First-principles data

calcium sulfate (CaSO4) (Pmn21), neutral O-site vacancy (V_O) (site 1 of 3), 24-atom cell, from the pure elements | MACE-MPA-0 (machine-learned potential) | formation energy: 2.94 eV
Cr5Te5S3 (Cm) | SevenNet-l3i5 (machine-learned potential) | bulk modulus: 37 GPa
InGa2N3 (100) (Cmc21), 15.0 Å film | PW91 | electron affinity: 4.90 eV
rhombohedral Sb2Se3 (R-3m), sheet, 2 layers | DFT (LDA) | electron affinity: 5.06 eV [measured: Sb2Se3 (Pnma): electron affinity 4.15 eV]
defect stannite zinc indium selenide (101), 15.3 Å film | DFT-PBEsol | electron affinity: 4.83 eV
C (Fd-3m), (110) surface, 8.8 Å film, hydrogen-capped | DFT-PBE | electron affinity: 1.01 eV
ScTlMo2O8 (P-3m1), P on the O site (P_O) (1-fold site), 4.17% P | DFT-PBEsol | net spin moment of the cell: 1 μB | largest spin moment on one atom: 0.285 μB
ordered Hf0.5Zr0.5O2 (P21) | DFT-PBEsol | formation energy: -3.61 eV/atom
TaV4, (110) surface slab, about 8 Å thick ({321} on the underlying cubic axes), with Ti for the outermost V | DFT-PBE | work function: 3.69 eV
Cs2AgF4 (I4/mmm), (001) surface, 14.8 Å film | DFT-r2SCAN | work function: 4.43 eV
ordered In0.25Ga0.75Sb0.75As0.25 (Amm2), neutral Sb-site vacancy (V_Sb) (next to 2 Ga and 2 In), 32-atom cell, from the pure elements | DFT (LDA) (remark: doubtful: it includes the strain energy of another functional's geometry) | formation energy: 1.86 eV
Pb2ZrTiO6 (P4mm), neutral Li interstitial, 30-atom cell | DFT-PBE | largest shift of a host atom: 0.840 Å
NiAl5 (100) (C2/m), 20.0 Å film | PET-OMat-S (machine-learned potential) | surface energy: 0.67 J/m2
NbWSe4 (Cm), sheet, 1 layer | rev-vdW-DF2 | density of states within about 0.2 eV of the Fermi level: 0.604 states/eV per atom
Ga4AlP3Sb2 (Cm) | DFT-PBE | density: 4.422 g/cm³ | mean distance to the nearest neighbour: 2.440 Å | lattice constant a: 13.56 Å | lattice constant b: 4.089 Å | lattice constant c: 10.01 Å | β of the conventional cell: 119.6 °
ordered Hf0.75Zr0.25Se1.25S0.75, 2D sheet | DFT-PBE | hole mass (harmonic mean over directions): 0.191 m_e | energy of mixing from Hf3ZrS8 and Hf3ZrSe8 as such sheets: 0.333 meV/atom
HfZrNbN3 (010) (Imm2), 6.7 Å film | DFT-PBEsol | surface energy: 1.65 J/m2
Pb3ZrTi2O9 (P4mm), Bi substituting for Pb (site 1 of 3), 1 in 6 | DFT-PBEsol (remark: doubtful) | net spin moment of the cell: 0.156 μB | largest spin moment on one atom: 0.088 μB
Al4PN2As (Amm2) | DFT-PBE | calculated band gap: 0.00 eV
ordered InTe0.5Se0.5 (Cm) | PET-OMat-S+D3(BJ) (machine-learned potential) | volume: 32.3 Å³/atom
quartz-type germanium dioxide, Bi on the Ge site (Bi_Ge), 16.7% Bi | DFT-PBE | net spin moment of the cell: 1 μB | largest spin moment on one atom: 0.188 μB
ordered Ge0.5SiSn0.5C (P3m1) | r2SCAN+SOC (remark: doubtful: it includes the strain energy of another functional's geometry) | formation energy: 0.44 eV/atom
ordered BiSbSe1.5Te1.5 (C2/m), 2D sheet, 1 layer | PBE+D3(BJ) | cleavage energy: 0.44 J/m2
Al2PSb (R3m), (11-20) surface, 6.2 Å film | SCAN (remark: doubtful: it includes the strain energy of another functional's geometry) | surface energy: 0.77 J/m2
D022 titanium trialuminide (100), 11.5 Å film | BLYP (remark: doubtful: it includes the strain energy of another functional's geometry) | surface energy: 1.27 J/m2
Ga3PAs2 (I-4m2), (100) surface, 4.0 Å film | r2SCAN+D3(BJ) (remark: doubtful: it includes the strain energy of another functional's geometry) | surface energy: 0.74 J/m2
ordered Hf0.5Ti0.5WO4 (P2/m) | SCAN (remark: doubtful: it includes the strain energy of another functional's geometry) | formation energy: -2.68 eV/atom
Al3AsP2 (P3m1), neutral Al antisite on the P site (Al_P) (site 1 of 2), 24-atom cell | DFT-r2SCAN | mean outward shift of the defect site's first shell of neighbours: 0.161 Å | largest shift of a host atom: 0.196 Å
CdInGaO4 (Imma) | revPBE+D3(BJ) | electron effective mass: 0.17 m_e
cadmium oxide (CdO) (Fm-3m) | HSEsol | calculated widest gap near the Fermi level: 0.667 eV | calculated gap between filled and empty levels: 0.667 eV [measured: optical gap 2.5 eV (direct)]
ScTaC2 (R-3m), neutral C interstitial (C_i), 28-atom cell | DFT-PBE | largest shift of a host atom: 0.443 Å
Fe2MoNi2 (C2/m) | DFT-PBE | density of states within about 0.4 eV of the Fermi level: 1.036 states/eV per atom | spin polarisation near the Fermi level: -21.61 % | largest spin moment on one atom: 2.315 μB | energy of mixing from Fe3Ni2 and Mo3Ni2 in the C2/m structure: 57.49 meV/atom